scandium bismuth telluride Sc₄BiTe₃ [Pmmm], on the lattice of Sc4BiSe3; vdW-DF3-opt1; density of states within about 0.2 eV of the Fermi level 0.546 states/eV per atom
thallium lithium manganese hydride Tl₂LiMnH₆ [P3̄m1], on the lattice of Cs2LiMnH6; HSE; magnetic moment 0.20 μB per atom
titanium vanadium boride TiVB₆ [Cm]; r²SCAN; mean distance from the Ti site to its 12 nearest neighbours 2.298 Å
hafnium zirconium palladium antimonide Hf₃Zr₃PdSb₂ [P6̄2m]; PET-OMat-S (machine-learned potential) (remark: without LO-TO splitting); highest zone-center phonon 194 cm⁻¹
BaPdGa6 [P4/mmm], +2% biaxial strain in the (001) plane; r²SCAN; density of states within about 0.2 eV of the Fermi level 0.350 states/eV per atom; energy relative to the unstrained cell 5.694 meV/atom; mean in-plane stress, positive in tension 2.238 GPa
LiHTe [Pmc2₁], +1.5% biaxial strain in the (100) plane; GGA-PBEsol; volume 22.6 Å³ per atom
intermetallic VNi [Amm2]; r²SCAN; formation energy -0.10 eV per atom
Cu2HgSnSe2S2 [Fmm2], +0.8% biaxial strain in the (001) plane; GGA-PBEsol (remark: doubtful: the gap is so narrow that the bands may be crossed or inverted); theoretical smallest direct gap 0.025 eV